DFT results

[the Bethe-Salpeter equation for an X-ray absorption spectrum (on r2SCAN's bands)] Be2PN3 [Cmc21]: σ_abs at the first P K-edge XAS peak (BSE) = 0.75 Mb
[the Bethe-Salpeter equation for an X-ray absorption spectrum (on r2SCAN's bands)] KPbPS4 [Pnma]: σ_abs at the first P K-edge XAS peak (BSE) = 0.88 Mb
[the Bethe-Salpeter equation for an X-ray absorption spectrum (on r2SCAN's bands)] HgInPSe [R3m]: σ_abs at the first P K-edge XAS peak (BSE) = 0.32 Mb
[the Bethe-Salpeter equation for an X-ray absorption spectrum (on r2SCAN's bands)] luzonite-type In0.25Ga0.75P: σ_abs at the first P K-edge XAS peak (BSE) = 0.34 Mb
[the Bethe-Salpeter equation for an X-ray absorption spectrum (on r2SCAN's bands)] CsP3O8 [P-3] (remark: at one of P's 2 sites): σ_abs at the first P K-edge XAS peak (BSE) = 0.70 Mb
[the Bethe-Salpeter equation for an X-ray absorption spectrum (on r2SCAN's bands)] chalcopyrite MgSiP2: σ_abs at the first P K-edge XAS peak (BSE) = 0.23 Mb
[the Bethe-Salpeter equation for an X-ray absorption spectrum (on r2SCAN's bands)] Li2CsP [Pmmn]: σ_abs at the first P K-edge XAS peak (BSE) = 0.29 Mb
[the Bethe-Salpeter equation for an X-ray absorption spectrum (on r2SCAN's bands)] CdBaK2P2 [Pmc2_1] (remark: at one of P's 2 sites): σ_abs at the first P K-edge XAS peak (BSE) = 0.25 Mb
[the Bethe-Salpeter equation for an X-ray absorption spectrum (on r2SCAN's bands)] AlSr2NaP3 [C2/m] (remark: at one of P's 5 sites): σ_abs at the first P K-edge XAS peak (BSE) = 0.25 Mb
[the Bethe-Salpeter equation for an X-ray absorption spectrum (on r2SCAN's bands)] NaSc3H14P8O24 [P-1] (remark: at one of P's 4 sites): σ_abs at the first P K-edge XAS peak (BSE) = 0.59 Mb
[the Bethe-Salpeter equation for an X-ray absorption spectrum (on r2SCAN's bands)] chalcopyrite-type ZnGeP2: σ_abs at the first P K-edge XAS peak (BSE) = 0.29 Mb
[the Bethe-Salpeter equation for an X-ray absorption spectrum (on r2SCAN's bands)] Ca3AsP2 [P-62m]: σ_abs at the first P K-edge XAS peak (BSE) = 0.22 Mb
[the Bethe-Salpeter equation for an X-ray absorption spectrum (on r2SCAN's bands)] GaZnPS [R3m]: σ_abs at the first P K-edge XAS peak (BSE) = 0.31 Mb
[the Bethe-Salpeter equation for an X-ray absorption spectrum (on r2SCAN's bands)] PdK2P2 [Cmcm]: σ_abs at the first P K-edge XAS peak (BSE) = 0.33 Mb
[the Bethe-Salpeter equation for an X-ray absorption spectrum (on r2SCAN's bands)] Ba4P2O [Cmce]: σ_abs at the first P K-edge XAS peak (BSE) = 0.25 Mb